DFT results

Crystal	Space group	System	Theory	Remark	Harmonic frequency ω [cm⁻¹]
Si(001)-(2×1) surface terminated with hydrogen except at the reaction site	-	gain peak (mostly the antisymmetric C-H stretch of CH3 bonded to Si) in the infrared difference spectrum (after less before, reacting groups only, field normal to the surface, 20 cm-1 line width) of the step SiH3CH3(g) → SiH2CH3* + H* (at the two atoms of one dimer (bare Ge and bare Ge)), 2.4 nm² cell	r2SCAN+rVV10	the product may have lower forms	3098
alpha-quartz SiO₂	P3₂21	carbon–copper complex (C_Si–Cuᵢ), charge +1, C2 symmetry, local vibrational mode: the 3rd highest of 4, in a phonon gap	HSE06 at r2SCAN's lattice	its lab check passed, but had no case like this; the structure may be metastable in r2SCAN	954